[GGA-PBEsol] AlN (aluminium nitride) (space group P63mc), ordered substitutional alloy with Zn occupying 1/8 of the Al sites, wurtzite structure, neutral Al7ZnN8 cell of symmetry P3m1, in tension along [0001], other stresses relaxed (remark: not checked against measurements; earlier instabilities weren't tested): ideal tensile strength (first peak of the true stress) = 39.6 GPa, engineering tensile strain at the peak stress = 16.2 %, change in the ideal tensile strength from the pure host's = -3.6 %